Computed values

BLYP run on tetragonal GaHg2CuS4 in I-42m finished: formation energy = -0.45 eV/atom
HSE06 run on tetragonal HgNaCsSe2 in I-4m2 finished: formation energy = -0.93 eV/atom
r2SCAN run on BiSnSbTe4 in R3m (remark: doubtful: it includes the strain energy of another functional's geometry) finished: formation energy = -0.22 eV/atom
r²SCAN-L run on orthorhombic Ga2InAuBa in Imm2 (remark: doubtful: it includes the strain energy of another functional's geometry) finished: formation energy = -0.54 eV/atom